Simulation summary

Mg8GeSb in P4mm, #99, spin-orbit: if heavy by the Boltzmann equation for a metal (r²SCAN, scaled by Ziman's formula, with PBEsol's spin-orbit correction) -> Ziman resistivity ρ_e-ph at T = 77 K (r²SCAN plus SOC correction, if any) 1.81 μΩ cm